DFT results

We ran r²SCAN+rVV10 on CdAu2SnO4 (P2/m) and found that its volume is 15 A^3/atom.
We ran r²SCAN on ZrAgIn (F-43m, No. 216) and found that its bulk modulus is 100 GPa.
We ran r²SCAN+rVV10 on Ag2CdTiS4 (Pmn21, No. 31) and found that its formation energy is -0.8 eV per atom.
We ran r²SCAN on the HfNiGe (331) surface (F-43m, No. 216) (spin-paired calculation) (remark: may be polar) and found that its γ_surf is 2.4 J m-2.
When TiSnGe2Se6 (R3, No. 146) is calculated with an optimally tuned hybrid (PBE-based, with a spin-orbit correction), the calculated energy difference ΔEg between the smallest direct and fundamental band gaps using the optimally tuned (OT) hybrid is 0.16 eV.
When ordered Sn0.5Ge0.5Te (Pmc21, No. 26) is calculated with HSE, the calculated minimum direct band gap is 0.97 eV.
When LaRu2Be6 (Cmmm, No. 65) is calculated with GGA-PBEsol, the density is 5.83 g cm⁻³, the E_compound − E_competing phases is 195 meV per atom and the total density of states (TDOS) at EF is 0.45 per eV per atom.
When TaSb3O8 (P-1, No. 2) is calculated with r²SCAN+rVV10, the volume is 13 A^3/atom.
When CaHfNi2BiSb (P-4m2) is calculated with r²SCAN, the shear modulus is 60 GPa and the elastic modulus (E) is 148 GPa.
We ran phonons at Γ and the response to a field (r²SCAN) on stannite Cu2CdSiTe4 (temperature: 600, bands: hse06, carriers: holes, doping: 19) and found that its DC dielectric constant specified in the AMSET settings is 12.7 and its ħω_po is 19 meV.
When Mn5Ti3Ge2O20 (P2/m, No. 10) is calculated with r²SCAN+U, the shear modulus is 130 GPa and the elastic modulus (E) is 331 GPa.
When CaCo2SiO6 (C2/m) is calculated with r²SCAN+rVV10, the volume is 11 A^3/atom.
When Ra3GaN3 (Pnma, No. 62) (temperature: 900, bands: hse06, carriers: electrons, doping: 19) is calculated with AMSET without the carriers' screening of phonons (r²SCAN's bands fitted to HSE06's, without spin-orbit coupling), the μe (AMSET, 900 K) is 25 cm²/(V s), the μe (AMSET, 900 K, second-best axis) is 28 cm²/(V s), the fraction of electron scattering due to polar phonons in the pure crystal at 900 K is 97 %, the intrinsic electron–polar-phonon scattering rate at 900 K is 274.0 per ps, the electron drift mobility μ computed using AMSET at a carrier density of 10¹⁹ cm⁻³ and 900 K is 23 cm²/(V s) and the electrical conductivity at an electron concentration of 10¹⁹ cm⁻³ and 900 K (AMSET) is 37 S/cm.
When SiSe2 (I-4) is calculated with HSE, the formation energy is -0.5 eV per atom. When SiSe2 (phase not stated) is measured, the formation enthalpy is -0.6136 eV/atom (single crystal, 298.15 K, fluorine combustion calorimetry).
We ran rev-vdW-DF2 on GeSbSe (C2/m, No. 12) and found that its formation energy is -0.1 eV per atom.
We ran GGA-PBEsol on CsPt2SnGe (I4mm, No. 107) and found that its calculated band gap is 0.0 eV.
We ran an independent-particle absorption spectrum (r²SCAN, shifted to PBE0's gap) on Ba7SrCaSi12O15(CN2)6N8 (P1, No. 1) (gap: own, wavelength: 546, thickness: 500) and found that its calculated absorption onset relative to the band gap is 0.14 eV, its 546 nm refractive index is 1.76 and its Δn(546 nm) is 0.220.
When silver zinc tin sulfide (Ag2ZnSnS4) (I-4, No. 82) (temperature: 300) is calculated with Boltzmann equation in PET-MAD, on a structure that the potential relaxed and DFT didn't, the relative weight of the Wigner coherence term in κ_lat at 300 K (BTE with an ML interatomic potential) is 14.94 %, the 4ph share of the total scattering rate of heat-carrying phonons at 300 K (phonon BTE with an ML potential) is 28.9 %, the κ-weighted median phonon MFP (MLIP, BTE, 300 K) is 10.2 nm, the lattice thermal conductivity κa at 300 K (Boltzmann transport, ML potential) is 0.79 W/m·K, the MLIP-based phonon thermal conductivity in the b direction at 300 K from Boltzmann transport theory is 0.79 W/m·K and the c-axis κ_lat at 300 K from Boltzmann transport with a machine-learned force field is 0.70 W/m·K.
We ran HSE on InAl3O6 (R3) and found that its calculated minimum direct band gap is 5.62 eV and its calculated fundamental gap including spin–orbit effects is 5.53 eV.
We ran r²SCANh on rhombohedral perovskite LAO and found that its formation energy is -3.7 eV per atom. As measured, it has a formation enthalpy of -1801.6 kJ/mol, or -3.7345 eV/atom (perovskite, 298 K).
We ran r²SCAN+rVV10 on K3InSn (Cmc21, No. 36) and found that its volume is 42 A^3/atom.
When TiTaO4 (Cmm2) is calculated with r²SCAN, the calculated band gap is 0.0 eV.
We ran r²SCAN on the Na6LaSb3 (001) surface (Immm, No. 71) and found that its γ_surf is 0.4 J m-2.
We ran r²SCAN+rVV10 on Li2Mg12ScAlO16 (Pmmm) and found that its net magnetization is 0.0 Bohr magnetons per atom.
We ran r²SCAN+U on Na2MgMnF6 (R3, No. 146) and found that its volume is 12 A^3/atom.
When ScHfInN (P63mc, No. 186) is calculated with phonons alone in r²SCAN, at 300 K, the r2SCAN electron mean free path at 300 K is 19.2 nm.
When RbHfNOF6 (P3m1) is calculated with r²SCAN+rVV10, the formation energy is -2.8 eV per atom.
When Ir2Si (Fm-3m, No. 225) is calculated with G0W0@r²SCAN, the G0W0 electron lifetime at 2 eV is 7.3 fs, the mean free path for inelastic scattering of 2 eV electrons at the G0W0 level is 7.2 nm, the mean free path for inelastic scattering of 5 eV electrons at the G0W0 level is 2.7 nm, the hot-hole lifetime at 2 eV (G0W0) is 2.6 fs and the inelastic mean free path (IMFP) of 2 eV holes from G₀W₀ is 1.0 nm.
When the (11-1) surface plane of (C2H6)(CH4)(HCl)2(PClF2) (P1, No. 1) is calculated with r²SCAN+rVV10 (remark: perhaps lowered by a distortion), the γ_surf is 0.1 J m-2.
When V2SiO4 (Fd-3m) (temperature: 300, grain: 20) is calculated with r²SCAN+U, the relative weight of four-phonon processes in the scattering of heat-conducting phonons at 300 K (r2SCAN+U Boltzmann transport) is 8.4 % and the phonon mean free path at 50% cumulative lattice thermal conductivity at 300 K (BTE, r2SCAN+U) is 93.7 nm.
We ran r²SCAN on the (001) surface plane of tungsten phosphide (WP) (P42mc, No. 105) and found that its γ_surf is 2.1 J m-2.
We ran r²SCAN+rVV10 on HgIn6Te4 (P-1) and found that its shear modulus is 12 GPa and its elastic modulus (E) is 32 GPa.